Computed values

Cs2CaI3Cl (space group Immm)
functional: WC
remark: doubtful: the cell and its end members may not have kept one structure
mixing energy relative to Cs2CaI4 and Cs2CaCl4 in the I4/mmm structure: -13.22 meV per atom

Cs2CaI2Cl2 (space group I4/mmm)
functional: HSE06 hybrid DFT
remark: doubtful: the cell and its end members may not have kept one structure
mixing energy relative to Cs2CaI4 and Cs2CaCl4 in the I4/mmm structure: 64.73 meV per atom